When a neutral vacancy on the Cl sublattice (site 1 of 2) in AgCl₆Na₂Pb [R3] (30-site supercell, all Δμ = 0 relative to the elemental phases) is calculated with DFT-r2SCAN, the ΔE_f is 0.94 eV. We ran HISS on the (010) surface plane of AgBrH₃N [P2₁/m] (14.8 Å thin film) and found that its computed direct gap E_g,dir is 4.295 eV. When La₄Sr [I4/mmm] is calculated with DFT-HSE06 (remark: doubtful: it includes the strain energy of another functional's geometry), the ΔH_f is 0.05 eV per atom. When Br₄InK₃ [I4/mmm] is calculated with DFT-PBEsol, the bulk elastic modulus is 17 GPa. We ran BEEF-vdW on a neutral vacancy on the Pt sublattice (12-fold site) in PPt₅Sc [P4/mmm] (periodic cell with 28 atoms) and found that its DOS near E_F (about ±0.4 eV) is 0.277 states/eV per atom. We ran r²SCAN+D3(BJ)-ATM on a Sb-for-Ti substitution (site 1 of 2) in Cu₂O₈Ti₃ [C2/m] (on 1 of 6 sublattice sites) (remark: not the ground state) and found that its cell spin magnetic moment is 3 μ_B and its largest atomic spin magnetic moment is 0.569 μ_B. We ran PET-OMat-S (machine-learned potential) on CSeSnZn [I2₁2₁2₁] and found that its bulk elastic modulus is 72 GPa. When Ba₂I₂MgS₂ [I4/mmm] is calculated with PET-MAD-S 1.6 (machine-learned potential), the lowest optical phonon frequency at Γ (imaginary shown as negative) is 52.73 cm⁻¹. We ran DFT-PBEsol on the (010) surface plane of N₂S₂Sr₅ [C2/m] (9.7 Å thin film) and found that its surface formation energy is 0.63 J/m². We ran DFT-PBEsol on neutral interstitial Zn in B₂O₅SrZn [C2] (periodic cell with 27 atoms) and found that its computed largest eigenvalue gap in the neighborhood of the Fermi level is 2.866 eV and its computed E_gap (HOMO-LUMO) is 2.866 eV. When In substituting for Zn (site 4 of 4) in Cd4Zn4Se7Te [Pm] (1 in 8) is calculated with DFT (LDA) (remark: doubtful), the cell spin magnetic moment is 0.433 μ_B and the largest atomic spin magnetic moment is 0.117 μ_B. We ran DFT-r2SCAN on the (10-10) surface of Mg4AuZn3 [R-3m] (5.3 Å film) and found that its DOS near E_F (about ±0.2 eV) is 0.376 states/eV per atom.